Calculated properties

α-cristobalite SiO2(101) slab bearing 4.9 single silanols (≡Si-OH) per square nanometer of surface, band of the Si-O stretch of O bonded to Hf and Si (mixed with the Hf-O stretch of O bonded to Hf and Si; one mode per cell) at the reacting site before the step O-Hf(OMe)3* + H2S → O-Hf(OMe)2(SH)* + MeOH (earlier: Hf(OMe)4 monomer binds at O-H and loses OMe as MeOH), cell area 1.6 nm² | r²SCAN+rVV10 (remark: such values missed their lab check in r2SCAN+rVV10) | harmonic wavenumber: 1042 cm-1 | harmonic wavenumber with D in place of H: 1036 cm-1
Cu [Fm-3m, no. 225], foreign Bi atom on the (111) crystal face, stepped (557) surface, no reconstruction, 12.4 Å wide terraces, close-packed A steps decorated with one Bi adatom every 7.6 Å | PBEsol (remark: converged only to about 0.04 eV) | change in the work function from the clean surface's: -0.08 eV